Simulation summary

Task: estimate the r2SCAN meta-GGA result for a (111)-oriented surface of V<sub>3</sub>Mn<sub>5</sub>Si<sub>16</sub> (vanadium manganese silicide) in Fmmm, orthorhombic.
Answer: surface energy 2.00 J/m2

Q: What does r2SCAN+rVV10 give for the (121) surface of Tl3AgI4 in Pmmn?
A: The surface energy is 0.28 J/m2.

Q: What does r2SCAN meta-GGA give for the (100) surface of TaO(PO4) in Pnma?
A: The surface energy is 1.04 J/m2.

Q: What does r2SCAN meta-GGA give for a (10-11)-oriented surface of strontium orthovanadate (Sr<sub>3</sub>V<sub>2</sub>O<sub>8</sub>) in R-3m, rhombohedral?
A: The surface energy is 0.74 J/m2.

Q: What does r2SCAN+rVV10 give for KXe<sub>34</sub>F (11-21) in P-6m2, hexagonal?
A: The surface energy is 0.06 J/m2.

Task: estimate the r2SCAN meta-GGA result for a (001)-oriented surface of AcInGe (actinium indium germanide) in Cmcm, orthorhombic.
Answer: surface energy 0.49 J/m2

Task: estimate the r2SCAN meta-GGA result for Be<sub>2</sub>BPN<sub>4</sub> (112) in I-4, tetragonal.
Answer: surface energy 2.89 J/m2

Q: What does r2SCAN meta-GGA give for a (100)-oriented surface of CsCuSnS<sub>3</sub> (cesium copper tin sulfide) in P4/mcc, tetragonal?
A: The surface energy is 0.14 J/m2.

Task: estimate the r2SCAN meta-GGA result for a (113)-oriented surface of Sr<sub>3</sub>W<sub>2</sub>O<sub>9</sub> (strontium tungsten oxide) in C2/c, monoclinic.
Answer: surface energy 0.56 J/m2

Task: estimate the r2SCAN meta-GGA result for a (110)-oriented surface of ThFe<sub>4</sub>P<sub>2</sub> (thorium iron phosphide) in P4<sub>2</sub>/mnm, tetragonal.
Answer: surface energy 1.65 J/m2

Q: What does r2SCAN meta-GGA give for Ag<sub>23</sub>CuS<sub>8</sub>Br<sub>8</sub> (001) in Cm, monoclinic (remark: may be polar)?
A: The surface energy is 0.28 J/m2.

Q: What does r2SCAN meta-GGA give for a (01-18)-oriented surface of MnFe<sub>6</sub>Co intermetallic in R-3m, rhombohedral?
A: The surface energy is 2.40 J/m2.

Task: estimate the r2SCAN+rVV10 result for Cu<sub>2</sub>HgSnTeSe<sub>3</sub> (001) in Cm, monoclinic.
Answer: surface energy 0.41 J/m2

Task: estimate the r2SCAN+rVV10 result for a (311)-oriented surface of SrCaN (strontium calcium nitride) in F-43m, cubic.
Answer: surface energy 0.73 J/m2

Q: What does r2SCAN meta-GGA give for a (131)-oriented surface of NbGaSi (niobium gallium silicide) in Cmcm, orthorhombic?
A: The surface energy is 1.78 J/m2.

Q: What does r2SCAN+rVV10 give for CuZnBeGaS<sub>4</sub> (101) in P222<sub>1</sub>, orthorhombic?
A: The surface energy is 0.73 J/m2.